{"compound": "Au3 Ba1 Ga4", "space_group": "P4/mmm, #123", "method": "a learned potential", "energy difference E(lowest other structure found) − E(crystal) with both relaxed by an ML potential instead of DFT [meV/atom]": 26}